DFT results

| crystal | space group | case | theory | remark | result |
|---|---|---|---|---|---|
| Al3CuAg | No. 107 | neutral copper on the silver site (Cu(Ag)), supercell size: 45 atoms | HSE06 | doubtful | electronic density of states near the Fermi level (within about 0.4 eV) 0.277 states/eV per atom |
| corundum-type In2O3 (11-20) | No. 167 | 5.5 Å thick layer | HSE06 | - | avg. NN distance rNN 2.070 Å; z_max − z_min of the slab's atomic positions 4.764 Å; shortest nearest-neighbor distance 2.000 Å |
| NbScHfB6 | No. 187 | - | PBEsol | - | incompressibility 260 GPa |
| CoZnTe2O6 | No. 14 | - | rev-vdW-DF2 | - | net magnetization 0.30 μB per atom |
| AgCuMg2K2Se4 | No. 2 | - | PET-OMat-S (machine-learned potential) | - | polycrystalline shear modulus in the Voigt-Reuss-Hill approximation 6.86 GPa; Hill-averaged Young's modulus 18.22 GPa; highest Gamma-point phonon wavenumber of the calculated cell 315.8 1/cm; Voigt-Reuss-Hill Poisson ratio ν_VRH 0.329; longitudinal sound velocity vl (polycrystalline) 2.715 km/s; aggregate shear-wave velocity VS 1.371 km/s |
| ZnCu6 (10-11) | No. 148 | 12.7 Å thick layer | r2SCAN | - | work function 4.33 eV |
| PbCaBa | No. 129 | - | WC | - | calculated VBM–CBM gap 0.18 eV |
| Ti6InSb2 | P-62m | (10-10) surface, 18.8 Å film | MACE-MPA-0 (machine-learned potential) | - | specific surface energy 1.36 J/m² |
| Sn4WMoNb10 | No. 121 | - | PET-OMAD-S (machine-learned potential) | - | incompressibility 167 GPa |
| Ti4CdMg3N8 | No. 1 | - | TASK | - | calculated VBM–CBM gap 2.95 eV |
| trirutile-type Bi2MgO6 | - | sulfur replacing oxygen (S(O)) (site 1 of 2), 1/24 substitution | HSE06 | doubtful: it includes the strain energy of another functional's geometry | ΔE_sub 3.03 eV |
| Zr2NbCN2 | I4/mmm | - | PBEsol | - | calculated VBM–CBM gap 0.00 eV |